Cr at the Σ13 (31-40)[0001] symmetric tilt grain boundary in hcp Ru (substituting for Ru 0.9 Å from the boundary plane, one solute atom per 0.83 nm²) was studied in r²SCAN (remark: this method missed its lab check), where its E_seg vs. substitutional solute in bulk Ru (E_seg < 0: segregation favored) equals -0.17 eV.